Simulation summary

Task: estimate the BLYP result for HfCuZn(10-10) in P-62m, no. 189 (5.8 Å thin film).
Answer: work function 3.07 eV